Computed values

Task: estimate the HSE06 result for monoclinic (P21/c) ZrO2 with Ce on 3.12% of the cation sites (stress-free, one quasi-random Zr31CeO64 cell) (remark: not checked against measurements).
Answer: average high-frequency dielectric constant ε_∞ 4.54